DFT results

## Hf(OiPr)4 adsorbed on bare Co(0001), coverage 0.68 per nm², intact
r2SCAN+rVV10 results
net Bader charge of the adsorbate: -0.15 e
ΔΦ_ads: -1.34 eV
adsorbate magnetic moment, Hirshfeld spin analysis, magnitude: 0.10 μB

## SiIN(C(CH3)(NCH3))(CH3) adsorbed on Si-terminated IrSi(011) (axes b < a < c)
rev-vdW-DF2 results
net Bader charge of the adsorbate: 0.48 e
adsorption-induced work function change at a coverage of one adsorbate per 1.57 nm²: -1.01 eV
highest harmonic vibrational frequency of the adsorbate: 3084 cm-1

## Al(CH₃CH(CH₂)CH₃)Cl adsorbate on the RuAl(100) slab with a terminating Al layer
rev-vdW-DF2 results
net Bader charge of the adsorbate: 0.23 e
adsorption-induced work function change at a coverage of one adsorbate per 1.07 nm²: 0.13 eV
highest harmonic vibrational frequency of the adsorbate: 2997 cm-1

## CHC adsorbed on Si-terminated C54-TiSi2(111)
rev-vdW-DF2 results
net Bader charge of the adsorbate: -2.46 e
adsorption-induced work function change at a coverage of one adsorbate per 1.36 nm²: -0.08 eV
highest harmonic vibrational frequency of the adsorbate: 2927 cm-1

## Hf(MeCp)2Me(OMe) adsorbed on bare RuO2(110), coverage 0.85 per nm², intact
r2SCAN+rVV10 results
remark: partly dissociated, with a bond stretched by over 18%; the slab's magnetism is unchecked; the slab's magnetism is probably much exaggerated; at best metastable, as a reacted form is lower in r2SCAN+rVV10; a bond of the surface opens
net Bader charge of the adsorbate: 1.40 e
ΔΦ_ads: -2.36 eV
adsorbate magnetic moment, Hirshfeld spin analysis, magnitude: 0.01 μB

## (3-aminopropyl)triethoxysilane adsorbed on W(110), with half a layer of O in threefold hollows (2×1), coverage 0.59 per nm², intact
r2SCAN+rVV10 results
net Bader charge of the adsorbate: 0.14 e
ΔΦ_ads: -0.83 eV

## Ti(OMe)4 adsorbed on α-cristobalite SiO2(101) with 2.4 OSiMe3 and 2.4 OH per nm², coverage 0.61 per nm², intact
r2SCAN+rVV10 results
remark: one of several forms of this termination
net Bader charge of the adsorbate: 0.02 e
vacuum level shift upon adsorption: -0.43 eV

## SiMe3(OMe) adsorbed on Mo(110), with half a layer of O in threefold hollows (2×1), coverage 0.89 per nm², intact
r2SCAN+rVV10 results
remark: at best metastable, as a reacted form is lower in r2SCAN+rVV10
net Bader charge of the adsorbate: 0.03 e
ΔΦ_ads: -1.16 eV